DFT results

Ti2GaN in P63/mmc, partner: Zn(0001)
functional: DFT (PBEsol)
interfacial work of adhesion Wa to (0001)-oriented zinc, computed with the PBEsol functional: 3.01 J m⁻²
wetting ratio Wad/2γ with Zn(0001) (PBEsol): 3.11